BaBi2F8 (No. 12) was studied in r2SCAN+rVV10, where its calculated energy band gap equals 4.8 eV.